First-principles data

formula & system & theory & remark & E$_B$(Ru 3d5/2) (E$_F$ = 0, calibrated to one experimental line) [eV] & ΔE$_B$(Ru 3d5/2) relative to the substrate line [eV] \\
\hline
Ru(0001), with a full layer of H in fcc hollows & surface Ru atom (bonded to 2 H and 9 Ru; level with the adsorbate-free surface's top heavy atom; one of 3 alike) beside reacted Ta(NMe2)5 (turned into C10H31N5Ta (with H from the slab, with no bond to the surface)), coverage 0.99 per nm² & RPBE ΔSCF on r2SCAN+rVV10 geometries & its lab check passed, but had no case like this; other products may be lower & 279.73 & -0.27 \\